First-principles data

## Hf(NEtMe)4 adsorbed on bare α-quartz SiO2(0001), closed by siloxane bridges, coverage 0.70 per nm², intact
r²SCAN+rVV10 results
surface distortion energy: 0.00 eV
energy cost of distorting the adsorbate from its free geometry to its adsorbed geometry: 0.05 eV
interaction energy of the strained adsorbate and surface in the distortion/interaction analysis: -0.75 eV
nonlocal dispersion contribution to the adsorption energy: -0.60 eV

## gaseous CHCCHCCCHCHO, 10 Pa in 100 Pa of N2
unimolecular rate theory on PBE0-D3(BJ) results
remark: the same calculation in ωB97M-V missed its lab check on main-group rates; faster routes may be missing
common logarithm of the upper bound to the total one-step unimolecular thermal decomposition rate in s⁻¹ at 100 °C: -23.9
common logarithm of the upper bound to the total one-step unimolecular thermal decomposition rate in s⁻¹ at 200 °C: -15.2
common logarithm of the upper bound to the total one-step unimolecular thermal decomposition rate in s⁻¹ at 300 °C: -9.6
common logarithm of the upper bound to the total one-step unimolecular thermal decomposition rate in s⁻¹ at 400 °C: -5.5
lower bound on decomposition temperature T_dec, defined by a total one-step unimolecular rate of 0.01 s⁻¹: 515 °C